Simulation summary

When NbCoNiAl [#216] (external pressure of 1.5 GPa) is calculated with mBEEF, the calculated band gap is 0.0 eV.
When Co5Si [#38] is calculated with HISS (remark: doubtful: the cell isn't fully relaxed), the density of states within about 0.4 eV of the Fermi level is 0.257 states/eV per atom, the spin polarisation near the Fermi level is -23.88 % and the largest spin moment on one atom is 2.005 μB.
When Mo3Rh [#194] is calculated with HSE06, the calculated band gap is 0.0 eV.
When H4SnNI3 [#146] is calculated with MACE-MPA-0 (machine-learned potential), the volume is 28 Å³/atom.
When ordered MnS0.25Te0.75 [#160] is calculated with HSE06 (remark: not the ground state), the largest spin moment on one atom is 4.680 μB.
When HfTi2Al4 [#139] is calculated with optB88-vdW, the density of states within about 0.2 eV of the Fermi level is 0.758 states/eV per atom.
We ran LDA+U on GdGa3O6 [R3] (+1.2% uniaxial strain along [0001]) and found that its net magnetic moment is 0.7 μB/atom.
We ran GAM on TaNb2W2Mo [#38] and found that its formation energy is -0.1 eV/atom.
We ran r²SCAN on Sr2GaO4 [I4/mmm] (on the lattice of Sr2AlO4) (remark: doubtful: the average over energy may be far from the value at the Fermi level itself, and can even change the other way) and found that its density of states within about 0.2 eV of the Fermi level is 1.355 states/eV per atom.
When Sb2S2Se [#166] is calculated with rev-vdW-DF2 (remark: without LO-TO splitting), the highest zone-center phonon frequency is 265 cm-1.
We ran PBEsol on LiO [P42/mnm] and found that its lowest optical phonon at the zone centre (negative if imaginary) is 97.43 cm⁻¹.
We ran r²SCAN on RbSrAs [#129] and found that its lowest optical phonon at the zone centre (negative if imaginary) is 28.18 cm⁻¹.